Calculations on a sheet of SnZnI5Br with rSCAN (remark: doubtful) yield an EA of 5.18 eV.
Calculations on Ga2Te3 [Cc] with PBE yield a bulk modulus of 20 GPa.